Computed values

* ScGaInAlN4 (Pm), 1 + 1 superlattice: GAM atomic volume 13.4 Å^3/atom